Computed values

Compound & Symmetry & experiment & Theory & Remark & Result \\
\hline
tetragonal InN$_8$Sc$_5$Y$_2$ & P4/mmm & - & PET-MAD-S 1.6 (machine-learned potential) & - & elastic constant C44 137.1 GPa; Poisson's ratio (Hill average) 0.196; longitudinal speed of sound in a polycrystal 8.227 km/s; transverse speed of sound in a polycrystal 5.059 km/s; elastic Debye temperature 718.2 K \\
trigonal ordered SrBr$_{0.5}$I$_{1.5}$ & P3m1 & - & SevenNet-l3i5+D3(BJ) (machine-learned potential) & - & elastic constant C44 4.82 GPa; Poisson's ratio (Hill average) 0.308 \\
rhombohedral GeN$_8$Si$_4$Zr & R3m & - & PET-MAD-S 1.6 (machine-learned potential) & - & elastic constant C44 172.5 GPa \\
La3Sn & Pm-3m & - & GGA-PBEsol & - & elastic constant C44 34.49 GPa; Poisson's ratio (Hill average) 0.268; longitudinal speed of sound in a polycrystal 3.394 km/s; transverse speed of sound in a polycrystal 1.911 km/s; elastic Debye temperature 203.2 K \\
Bi3AlO6 & No. 146 & - & GGA-PBEsol & doubtful: the cell is unstable against strain in DFT & elastic constant C44 38.06 GPa; Poisson's ratio (Hill average) 0.374; longitudinal speed of sound in a polycrystal 4.122 km/s; transverse speed of sound in a polycrystal 1.849 km/s; elastic Debye temperature 254.6 K \\
rhombohedral CGeSn$_2$ & R3m & - & PET-OMat-S (machine-learned potential) & - & elastic constant C44 31.85 GPa \\
rhombohedral InN$_4$ScY$_2$ & R3m & - & PET-OMat-S (machine-learned potential) & - & elastic constant C44 80.50 GPa \\
cubic zirconium monogermanide (ZrGe) & Fm$\bar{3}$m & - & DFT-LDA & - & elastic constant C44 25.70 GPa \\
fcc silver & - & C44 46.1 GPa (single crystal), Poisson's ratio 0.38 (298 K), longitudinal speed of sound 3.78 km/s, transverse speed of sound 1.6 km/s (isotropic), Debye temperature 215 K (fcc, 298 K) & revPBE & - & elastic constant C44 37.04 GPa; Poisson's ratio (Hill average) 0.357; longitudinal speed of sound in a polycrystal 3.377 km/s; transverse speed of sound in a polycrystal 1.591 km/s; elastic Debye temperature 201.8 K \\
trigonal Al$_4$As$_2$PSb & P3m1 & - & SevenNet-0 (machine-learned potential) & - & elastic constant C44 20.53 GPa; Poisson's ratio (Hill average) 0.323; Vickers hardness (empirical estimate) 3.966 GPa; longitudinal speed of sound in a polycrystal 5.350 km/s; transverse speed of sound in a polycrystal 2.734 km/s; elastic Debye temperature 315.1 K \\
tetragonal NbO$_6$ScSr$_2$ & P4/mmm & - & MACE-MPA-0 (machine-learned potential) & - & elastic constant C44 78.82 GPa \\
TiHfCN & P4/mmm & - & PET-OMAD-S (machine-learned potential) & - & elastic constant C44 141.9 GPa \\